optB88-vdW//rev-vdW-DF2 predicts that the reaction Ir(cod)(Cp)* → Ir(Cp)* + cod* on Ir(211) precovered with 7.7 CO per nm² (1.82 nm² cell, cod: 1,5-cyclooctadiene) (remark: the same calculation in rev-vdW-DF2 missed its lab check on clean surfaces' barriers; the barrier may be too high, as the path starts above the reactants' lowest state; the clean surface was searched harder than the layer; no saddle was found on the path; it binds differently on the clean surface; the clean surface's value is doubtful) has a difference in the proposed energy profile's maximum, precovered minus clean surface, with the gas phase as energy zero of 3.28 eV.